BaYCuTe3 [Cmcm], Zr on Y's site by r2SCAN+rVV10 with HSE06 band edges (remark: further charges may be stable) -> unpaired electrons (charge +1) 0.00, unpaired electrons (charge 0) 1